Calculated properties

We ran DFT (r2SCAN) on Y4Si7 in C2/m and found that its electronic density of states at the Fermi level N(E_F) is 0.44 per eV per atom.
We ran DFT (r2SCAN) on Al6Ga12Pd in R-3 and found that its ρ × λ (worst axis) is 17.0 ×10⁻¹⁶ Ω m².
When GaNi4Ti in C2/m is calculated with DFT (r2SCAN), the Re ε_r at 633 nm wavelength is 7.2 and the optical dielectric constant (imaginary part, 633 nm) is 21.
When N7H5 in P21/c is calculated with r2SCAN+rVV10, the ⟨q_Bader⟩(N) is -0.34 e and the ⟨q_Bader⟩(H) is 0.48 e.
When Zn2PdY in Cmcm is calculated with DFT (r2SCAN), the Y 4d PDOS at E_F (states/eV/Y atom) is 0.98, the Pd 4d PDOS at E_F (states/eV/Pd atom) is 0.15 and the Zn 3d PDOS at E_F (states/eV/Zn atom) is 0.010.
We ran DFT (r2SCAN) on AlGaPtSc in Amm2 and found that its stiffness coefficient c11 is 159 GPa, its stiffness coefficient c12 is 116 GPa, its stiffness coefficient c13 is 76.9 GPa, its stiffness coefficient c22 is 220 GPa, its stiffness coefficient c23 is 81.9 GPa and its stiffness coefficient c33 is 226 GPa.
We ran DFT (r2SCAN) on LiBiSeS in R3m and found that its VBM-referenced center of mass of the occupied S 3p partial DOS is -2.30 eV.
When URb2Br4Cl2 in C2/m is calculated with r2SCAN+U, the Bader volume averaged over Rb sites is 30.8 Å^3, the Bader volume averaged over U sites is 19.6 Å^3, the Bader volume averaged over Br sites is 41.3 Å^3 and the Bader volume averaged over Cl sites is 34.5 Å^3.